Calculated properties

[HSE06+D3] Cr₅Ga (space group C2/m, #12): ΔHf = 0.0 eV/atom
[r²SCAN+U+rVV10] LiMnSi₂O₆ (space group Cmc2₁, #36): ΔHf = -2.7 eV/atom